Computed values

threefold-coordinated Si atom with one dangling bond and three Si neighbours, near the interface between SiO₂ and Si(001) (model no. 3), 0.8 Å into the Si from interface 2, total charge 0, reaction: Si• + H2 → Si-H + H by r2SCAN+rVV10 (remark: one path at one site in one model; a doubtful saddle; no saddle lies above both ends; the same calculation in HSE06 missed its lab check) -> forward energy barrier 1.07 eV
Co(PF₃)₂(ads) → Co(PF₃)(ads) + PF₃(ads) on CoSi₂(111) with Si termination by harmonic transition-state theory on rev-vdW-DF2 (remark: this method missed its lab check on barriers) -> lg(k_fwd/s⁻¹) at 200 °C 4.2, lg(k_fwd/s⁻¹) at 300 °C 5.7, lg(k_fwd/s⁻¹) at 400 °C 6.7, log10 k_b (s⁻¹ per site, unit coverages) at 300 °C -0.7